Computed values

Compound  Space group  Case  Functional  Remark  Result
SnPtS₄  -  sheet, +1% in-plane biaxial strain  DFT (PBEsol)  -  conduction band minimum below the vacuum level 5.0 eV
ordered CdS₀.₅Se₀.₃₇₅Te₀.₁₂₅  P3m1, no. 156  -  MACE-MPA-0 (machine-learned potential)  -  elastic modulus C44 11.78 GPa; Poisson's ratio (Voigt–Reuss–Hill average) 0.357; longitudinal wave speed cL in a polycrystal 3.493 km/s; polycrystalline transverse sound velocity 1.646 km/s; Debye temperature (elastic) 179.6 K
MgLa₂GeO₆  P4/mmm, no. 123  -  DFT (PBEsol)  -  volume per atom 11 Å^3/atom
chalcopyrite MgSnAs₂  -  -  DFT (PBEsol)  -  Debye temperature (elastic) 243.5 K
TaVH  Cm  +1.5% biaxial strain in the (001) plane  MACE-MPA-0 (machine-learned potential)  -  E(ε) − E(0) 3.431 meV/atom; average in-plane normal stress (+ tensile, − compressive) 3.180 GPa
SnSi₂O₆  C2, no. 5  -1.6% isotropic strain within the (001) plane  DFT (PBE)  -  CBM effective mass 0.56 mₑ
ordered Cd₀.₈Hg₀.₂S  I4̄m2, no. 119  sheared by +4.5% between the [100] and [001] axes  r2SCAN meta-GGA  -  computed Eg (direct) 0.823 eV
InGaS2  P63mc  -  PBE+D3(BJ)  without LO-TO splitting  top zone-centre optical mode 323 1/cm